Q: What does HSE06@PBE give for a (110) slab of ordered Cs<sub>0.5</sub>K<sub>0.5</sub>F [P4/mmm] (11.4 Å film)?
A: The theoretical direct band gap is 6.246 eV.

Q: What does DFT-PBE give for a sheet of BC31?
A: The WF is 4.9 eV.

Task: estimate the PET-OMat-S (machine-learned potential) result for Si on the P site (SiP) in β-Li<sub>3</sub>PO<sub>4</sub> (1 in 4).
Answer: substitution energy E<sub>sub</sub> 1.7 eV

Task: estimate the DFT-PBEsol result for TiPdSi<sub>2</sub> [P2<sub>1</sub>/m] (remark: doubtful: it includes the strain energy of another functional's geometry).
Answer: formation energy from the elements -0.6 eV atom⁻¹

Task: estimate the DFT (LDA) result for a gallium substitutional on germanium (next to 3 Se) in a sheet of Ge₃SSeTe (1 in 12).
Answer: theoretical HOMO-LUMO gap 0.000 eV

Q: What does DFT-PBEsol give for Ni on the Mn site (NiMn) in FeMn [Pm-3m] (12.5% Ni)?
A: The density of states N(E) averaged over approximately E<sub>F</sub> ± 0.4 eV is 1.393 states/eV per atom, the spin polarization ratio near the Fermi energy is 31.04 %, the total spin moment per cell is 25.09 Bohr magnetons and the maximum site-projected spin moment is 1.954 Bohr magnetons.

Q: What does MACE-MPA-0+D3(BJ) (machine-learned potential) give for a neutral Al monovacancy (VAl) (site 2 of 2) in ScGaAl<sub>2</sub>O<sub>6</sub> [Cm] (30-atom cell, from the pure elements)?
A: The defect formation energy is 12.6 eV.

Task: estimate the DFT-PBE result for Mg<sub>3</sub>SbAsP<sub>4</sub> [P-43m].
Answer: formation energy from the elements -0.2 eV atom⁻¹

Q: What does rigid-ion Morse (force field) give for a (10-10) slab of ScAl<sub>3</sub>O<sub>6</sub> [P-3m1] (10.9 Å film)?
A: The surface energy σ is 1.9 J m⁻².

Task: estimate the DFT (LDA) result for a neutral Ti interstitial in 1T-TiSe2 [P-3m1] (27-atom cell).
Answer: density of states N(E) averaged over approximately E<sub>F</sub> ± 0.4 eV 0.460 states/eV per atom

Task: estimate the DFT-r2SCAN result for a (111) slab of GdPt<sub>3</sub> [Pm-3m] (7.1 Å film).
Answer: WF 4.4 eV

Task: estimate the DFT-PBE result for PtPdNi<sub>2</sub> [Pmmm].
Answer: density of states N(E) averaged over approximately E<sub>F</sub> ± 0.4 eV 1.473 states/eV per atom, spin polarization ratio near the Fermi energy -51.45 % and maximum site-projected spin moment 0.798 Bohr magnetons

Task: estimate the PBE+SOC result for a (100) film of ordered W<sub>0.6</sub>Mo<sub>0.4</sub> (about 13 Å thick ({211} on the underlying cubic axes), with Ta for the outermost W).
Answer: density of states N(E) averaged over approximately E<sub>F</sub> ± 0.2 eV 0.719 states/eV per atom

Q: What does r²SCAN+rVV10 give for Au on the Ni site (AuNi) in CoNiSi<sub>4</sub> [P4/mmm] (1 in 4)?
A: The density of states N(E) averaged over approximately E<sub>F</sub> ± 0.4 eV is 0.159 states/eV per atom.

Task: estimate the AM05 result for Hf3W3BiSb [R3] (remark: doubtful: it includes the strain energy of another functional's geometry).
Answer: E<sub>mix</sub> (ref. Hf<sub>3</sub>W<sub>3</sub>Sb<sub>2</sub> and Hf<sub>3</sub>W<sub>3</sub>Bi<sub>2</sub>, both R32) 5.207 meV per atom

Task: estimate the DFT-PBEsol result for a (11-20) slab of ordered Mg<sub>0.25</sub>Zn<sub>0.75</sub>O [R3m] (8.1 Å film).
Answer: EA 4.2 eV